DFT results

interstitial H in amorphous InGaZnO4 of low density (5.24 g/cm³), 168-atom sample no. 5, Fermi level at the conduction band minimum, against ½H2
functional: r2SCAN
remark: a learned potential made the glass; the activation energy is too high, to judge by measurements
E$_f$ + E$_m$ (lowest formation energy, long-range migration barrier), q = +1: 0.16 eV